| Crystal | Case | Functional | Remark | lg(k/s⁻¹) for passage over the barrier from the adsorbed state at 400 °C |
|---|---|---|---|---|
| α-cristobalite SiO2(101) with 4.9 single silanols per nm² | reaction O-Mg(C5H5)* + N2H4 → O-Mg(NHNH2)* + CpH (co-reactant's ligand exchange; following O-H* + MgCp2 → O-Mg(C5H5)* + CpH; the grafted Mg is bonded to one O and one OH of the surface), 1.63 nm² cell | transition-state theory on HSE06-D3(BJ)//r²SCAN+rVV10 with a ωB97M-V cluster correction | r2SCAN+rVV10 missed its lab check on barriers; a lower path may exist | 3.0 |